Calculated properties

With PBEsol on HSE06 geometries, we obtain for a nearest-neighbor Ge(La)–V(O) pair in hexagonal La2O3 (charge 0, spin 1/2, on the O site with 4 La at a mean 2.39 Å, about Cs symmetry, nucleus: La with 6 O at 2.36 to 2.56 Å, 3.97 Å from the atom with the most spin, mean of 2 alike) (remark: this charge is never the stable one) a spin density integrated over the atom's Voronoi cell of 0.039 electrons.
Calculations on the reaction Rh(hfac)(CO)2(g) + 5/4 HCHO(g) → Rh(s) + 2 CF3CHO(g) + 1/2 C2H2(g) + 13/4 CO(g) + 1/4 H2(g) (hfac: hexafluoroacetylacetonate) with ωB97M(2) with measured sublimation enthalpies (remark: the same calculation in ωB97M-V missed its lab check) yield a reaction enthalpy at 298 K of 2.44 eV.
With DD-PBE0 on HSE06 geometries, we obtain for a nearest-neighbor B(Si)–N(O) pair in hafnon (HfSiO4) (charge -1, spin 1/2, about Cs symmetry, nucleus: Hf with 7 O at 2.11 to 2.36 Å and 1 N at 2.24 Å, 2.24 Å from the atom with the most spin) a spin density integrated over the atom's Voronoi cell of -0.007 electrons.
With rev-vdW-DF2, we obtain for Al-terminated RuAl(100) with 13.0 H per nm² preadsorbed plus a further adsorbed H atom (1.07 nm² cell) a shortest adsorbate-to-substrate H–Ru bond distance of 1.67 Å.
Calculations on the solution-phase equilibrium [VO2(C4H6O6)(H2O)3]⁺ ⇄ [VO(C4H4O6)(OH)(H2O)2] + H⁺ + H2O (solvent: water) (ligand, in any protonation state: L-tartrate) with PBE0-D3(BJ)/SMD//B3LYP-D4 with no outer waters and a literature proton hydration energy (remark: the same calculation in ωB97M-V/SMD missed its lab check; the method's mean absolute error on like measurements is 4.1 log units) yield a pK_a at 25 °C of -11.5.
Calculations on the vapor-phase oxidative addition (OA) step RhCl3 + H2S → RhH(SH)Cl3 with PBE0-D3(BJ)//ωB97X-D3(BJ) (remark: the same calculation in ωB97M-V missed its lab check on activation energies; a ground state's spin is unsure) yield a ΔH‡(298 K) relative to separated reactants on the triplet surface of -16.5 kJ/mol.
Calculations on the removal of one surface atom as TaO2(g) on clean (100) surface of cubic TaN after uptake of 7.8 O atoms/nm² (0.77 nm² cell) with rev-vdW-DF2//r²SCAN+rVV10 (remark: not checked against measurements; a rebuilt layer, which a real surface needn't reach; an upper bound; r2SCAN+rVV10's magnetism here may be an artefact; the starting surface has a lower form) yield an E_removal (easiest site found, any ligands from the surface) of 8.15 eV.
With ωB97M-V/SMD//B3LYP-D4, we obtain for the first intermediate of Si-N bond cleavage by H3PO4 in the silicon nitride cluster model Si(NH2)2(OH)-NHSiH3 in water (2 further explicit waters, etchant at 1 mol/L, associative path; at this point: adduct) a Si(central)–N(leaving) Wiberg index of 0.82, a charge of the central Si in Knizia's intrinsic atomic orbital scheme of 1.79 e and a net atomic charge of the leaving N from IAO population analysis of -1.18 e.
With PBE0-D3(BJ)/SMD//B3LYP-D4, we obtain for Si cluster model Si(SiH3)(OH)2-H undergoing Si-H oxidation by peroxyacetic acid in water (3 further explicit waters, etchant at 1 mol/L, multistep oxidation) (remark: this method missed its lab check) a log10(k_Eyring/s⁻¹) per bond at 25 °C with 1 mol/L etchant of -1.0.
Calculations on an ordered monolayer of the sulfonic acid C6H6O3S (R-SO3H → RSO3* + ½ H2, R = phenyl) on adsorbate-free Mo(110) surface (4.77 molecules per nm², 2 per cell) with BEEF-vdW on rev-vdW-DF2 geometries (remark: this kind of calculation missed its lab check; such changes were mostly too negative) yield a ΔWF upon coating of -2.73 eV.
Calculations on the gas-phase elimination of Hacac (enol acetylacetone) from Ir(acac)(CO)2 + HBr, forming IrBr(CO)2 (Hacac: acetylacetone (enol), acac: acetylacetonate) with ωB97X-D3(BJ) yield a d(Ir-O) for the reacting bond of reactant 1 of 2.04 Å, an Ir–O Mayer bond order in the first reactant (reacting bond) of 0.94, a q(Ir) (Hirshfeld, reactant 1) of 0.09 e, a length of the reacting H–Br bond in the second reactant of 1.42 Å and a Mayer bond order in reactant 2 of the H–Br bond involved in the reaction of 0.99.
Calculations on the etch step (*O)2SiF2 + HCl(g) + NH3(g) → (*O)SiClF2 + *OH + NH3(g) (HCl breaking the Si-O back bond, with NH3 as the proton's relay) on α-quartz SiO2(0001) with 9.7 geminal silanols per nm² (1.44 nm² cell) with r²SCAN+rVV10 (remark: not checked against measurements; a proton is already shared or passed in the adsorbed state) yield a co-adsorption energy of the two reactant molecules (negative if bound) of -1.66 eV.
Calculations on a nearest-neighbor Mg(Al)–N(O) pair in theta-Al2O3 (C2/m) (in its lowest form at each charge) with DD-r²SCAN (remark: the pair may not be bound; the supercell may bias an open shell's anisotropy; not checked against measurements) yield a gradient of formation energy against tensile biaxial strain, (001) plane, charge -1, p-type limit (EF at VBM) of -201 meV/% and a formation energy strain slope, uniaxial tension ∥ [100], q = -1, EF − E_VBM = 0 of -44 meV/%.
With RPBE//rev-vdW-DF2, we obtain for the reaction Ru(CH2CHCHCH2)(PhEt)* + O* → Ru(CH2CHCHCH2)* + cyclo[C(CH2CH3)(O)CHCHCHCHCH]* on Ru(0001) precovered with 5.0 O per nm² (1.59 nm² cell, PhEt: ethylbenzene) (remark: a pose with a barely broken bond is lower; an adsorbed state may be short-lived; the barrier may be far too high, as the path may not begin at the reactant's lowest pose; the barrier may be too low, as DFT didn't follow the whole path; DFT didn't follow the whole path) an energy barrier measured from the isolated adsorbed reactants of 0.89 eV.
With G0W0@ωB97X-D3(BJ)//ωB97X-D3(BJ), we obtain for gaseous FeBr(CO)3 (name: bromotricarbonyliron) (remark: not checked against measurements; a ground state's spin is unsure) an IE of occupied level 7, numbered from the top with degenerate levels merged of 9.9 eV, an IE of occupied level 8, numbered from the top with degenerate levels merged of 10.0 eV, an IE of occupied level 9, numbered from the top with degenerate levels merged of 10.2 eV, an IE of occupied level 10, numbered from the top with degenerate levels merged of 10.5 eV, an IE of occupied level 11, numbered from the top with degenerate levels merged of 10.6 eV and an IE of occupied level 12, numbered from the top with degenerate levels merged of 10.8 eV.
Calculations on gaseous BF3(SMe2) (name: (dimethyl sulfide)trifluoroboron) with binary-encounter-Bethe (BEB) theory on G0W0 levels//ωB97X-D3(BJ) (remark: not checked against measurements) yield an electron energy at the peak of the ionisation cross section of 90 eV.
With harmonic transition-state theory on rev-vdW-DF2, we obtain for the formation of acac* and Si(CH3)3* from Si(CH3)3(OC(CH3)(CHC(CH3)(O)))* on the (111) surface of platinum (acac: acetylacetonate) (remark: this method missed its lab check on barriers) a 200 °C forward rate constant, log10(k/s⁻¹) of -1.3, a 300 °C forward rate constant, log10(k/s⁻¹) of 0.9, a 400 °C forward rate constant, log10(k/s⁻¹) of 2.5, a log₁₀(k_−1/s⁻¹), reverse step, per site with θ = 1 for each reacting adsorbate, T = 300 °C of 0.9 and a common logarithm of the reaction probability per molecule striking the surface from the gas at 300 °C of -3.6.
Calculations on the (MeCp)Rh(chd) + PH3 gas-phase protolysis to Rh(PH2)(chd) + MeCpH (MeCpH: 1-methylcyclopentadiene, chd: 1,3-cyclohexadiene) with ωB97X-D3(BJ) yield a ΔrS(298 K, 1 bar) of 50.4 J/(mol K) and a zero-point energy correction to the reaction enthalpy of 4.1 kJ/mol.
With RPBE//rev-vdW-DF2, we obtain for the reaction Hf(CH3O)(MeCp)2(NH3)* → Hf(CH3O)(MeCp)2(NH2)* + H* on Hf/N-terminated HfN(100) a forward activation barrier from the adsorbed reactant of 0.50 eV.
Calculations on one H2 molecule in amorphous Na2Si2O5 with transition-state theory on r²SCAN on r²SCAN+rVV10 geometries (remark: not checked against measurements; a learned potential made the glass; uncertain by an order of magnitude or more; a real film may be far more permeable; in some cells the top is approximate, as no saddle converged, or one of the path's saddles is unconfirmed, so the barrier may be too low, or a lower path may be missing) yield a median log10 gas permeability over 5 cells (mol·m⁻¹·s⁻¹·Pa⁻¹, dilute limit, 25 °C) of -27.0, a median log10 gas permeability over 5 cells (mol·m⁻¹·s⁻¹·Pa⁻¹, dilute limit, 200 °C) of -22.0 and a median log10 gas permeability over 5 cells (mol·m⁻¹·s⁻¹·Pa⁻¹, dilute limit, 400 °C) of -19.4.
With r²SCAN ΔSCF on r²SCAN+rVV10 geometries, we obtain for a C atom (in C6H14O3V; bonded to H, O and 2 C; one of 2 alike) of the adsorbed product of the step Si-H* + VO(OiPr)3 → Si-VO(OiPr)2* + iPrOH on H/Si(100)-(2×1) (1 ML, one H per dimer atom) (coverage 0.85 per nm²) (remark: not checked against measurements; the product may have lower forms) a core-level C 1s binding-energy shift (relative to C bonded to H, O and 2 C in gaseous VO(OiPr)3) of -0.72 eV, an initial-state part of the C 1s shift (relative to C bonded to H, O and 2 C in gaseous VO(OiPr)3) of 0.57 eV and a final-state (screening) part of the C 1s shift (relative to C bonded to H, O and 2 C in gaseous VO(OiPr)3) of -1.29 eV.
With DFT (PBEsol), we obtain for Sn_Ti at the prismatic ⟨a⟩ edge dislocation in hexagonal Ti (P63/mmc) (Burgers vector 1/3⟨11-20⟩, line along [0001], glide plane (1-100), one defect per 9.2 Å of line) a Sn nearest-neighbour distance at the dislocation core of 2.76 Å, a q_Löwdin(Sn) at the dislocation core of -0.77 e, a distance from the dislocation core center to the most stable site of 5.2 Å and an excess Voronoi volume of the lowest-energy site, evaluated in the undecorated dislocation core of 4.0 %.
With ωB97X-D3(BJ), we obtain for the exchange reaction RuF5(g) + SiH2I2(g) → RuF4I(g) + SiH2FI(g) a new Ru–I bond length in the first product of 2.48 Å, a Ru-I Mayer BO (bond formed, product 1) of 1.30, a partial atomic charge (Hirshfeld) on Ru in product 1 of 0.82 e, a r_Si–F (new bond in product 2) of 1.60 Å, a Mayer bond index for the Si-F bond formed in the second product of 1.11 and a Hirshfeld (stockholder) charge on the second product's Si atom of 0.39 e.
With HSE06 on r²SCAN geometries, we obtain for an O atom (bonded to 1 In, 1 Ga and 1 Zn; 3.07 Å from the defect) at an O vacancy holding one H (charge +1; as H on metal; the missing O was bonded to 2 In and 1 Ga; nearest metals In at 1.9 Å, In at 2.1 Å, Ga at 2.8 Å, Zn at 3.3 Å and Ga at 3.4 Å) in amorphous oxide with a metal composition of In:Ga:Zn = 1:3:2 (remark: such values missed their lab check; a learned potential made the glass) an electric quadrupole coupling constant C_Q of the O-17 nucleus of -4.26 MHz.
Calculations on an O atom (bonded to 2 Si at 1.62 to 1.66 Å with an angle of 155°; 2.9 Å from the defect's centre; 0.4 Å into the amorphous SiO2 from the interface) at a Si dangling bond (backed by two O and one Si) with added NH2 (charge 0; 1.7 Å into the amorphous SiO2 from the interface) in a stack of SiO2 on Si(110) with PBEsol ΔSCF on HSE06 geometries (remark: atoms' shifts narrowly missed their lab check; one small model of the interface) yield an O 1s binding energy shift relative to the average inside the defect-free amorphous SiO2 of -0.74 eV, an initial-state term of the O 1s XPS chemical shift, measured from the mean peak position within the amorphous SiO2 layer of the model without the defect of 0.31 eV and an O 1s binding energy shift arising from final-state effects, relative to the average line inside the amorphous SiO2 in the absence of the defect of -1.05 eV.
Calculations on the aqueous cleavage of the Si-H bond of Si(SiH3)3-H (a cluster model of silicon) by HF (2 further explicit waters, etchant at 1 mol/L, associative path) with B3LYP-D4/C-PCM (remark: this method missed its lab check) yield a Gibbs free energy at 25 °C of the upper point relative to the lower point (points taken from the ωB97M-V barrier) of 151.4 kJ/mol.
Calculations on the reaction Si-Si + HBr → Si-Br + H-Si of one molecule with one Si-Si bond in a-SiC:H with 42 at.% H (modeled as Si40C44H60) (at one 2.31 Å bond picked as typical, with the attacked Si bonded to 1 H, 2 C and 1 Si, and the leaving Si to 2 C and 2 Si at angles of 103°, 113° and 114° to the bond) with PBE0-D3(BJ) on r²SCAN+rVV10 geometries (remark: the same calculation in r2SCAN+rVV10 missed its lab check on reaction energies; the glass is a bond-switching model) yield an overall reaction energy from the free gas molecule and guest-free glass to the product (negative if downhill) of 0.60 eV.
Calculations on a nearest-neighbor Ti(Hf)–V(O) pair in polar orthorhombic HfO2 (Pca21) (charge -2, spin 1, on the O site with 4 Hf at a mean 2.18 Å, about C1 symmetry, nucleus: O with 3 Hf at 2.03 to 2.13 Å, 3.18 Å from the atom with the most spin) with HSE06 hybrid DFT (remark: the electron may be partly the host's own) yield a p-orbital spin population in the atom's PAW sphere of 0.007 electrons.
With DFT (PBEsol), we obtain for a 4-atom Al cluster on the bare TaC(100) surface (unreacted with the surface) (remark: the same calculation in r2SCAN+rVV10 missed its lab check) an energy of the heaped or upright form relative to the flat-lying form of 1.19 eV.
Calculations on a Cl atom (bonded to Cl) of intact adsorbed Cl2 on clean AlN(10-10) (coverage 1.08 per nm²) with r²SCAN ΔSCF on r²SCAN+rVV10 geometries (remark: its lab check passed, but had no case like this; at best metastable, as a reacted form is lower) yield a Cl 2p3/2 binding energy (referenced to the vacuum level of the adsorbate-free surface, calibrated to one measured line) of 202.25 eV.
Calculations on hafnium-doped, cation-deficient ZnO, hexagonal BN-like polymorph with planarity enforced, 2.08% dopant and 2.08% compensating vacancies on cation sites (stress-free, one quasi-random Zn46HfO48 cell) with r²SCAN+rVV10 (remark: not checked against measurements) yield an energy relative to the wurtzite phase of 76.2 meV per formula unit.
With HSE06 on r²SCAN geometries, we obtain for an In atom (bonded to 4 O at 2.05 to 2.17 Å) in amorphous InZnO_x (In/Zn = 2/1) (defect-free, quenched sample 4) (remark: such values missed their lab check, which had only other elements; a learned potential made the glass) a ¹¹⁵In quadrupolar coupling constant C_Q of -304 MHz.